* MgNi2Sn (space group Fm-3m), (110) surface plane: DFT-r2SCAN r²SCAN adsorption energy of H -0.68 eV, r²SCAN adsorption energy of S -2.18 eV, r2SCAN adsorption energy of H relative to that of S 1.50 eV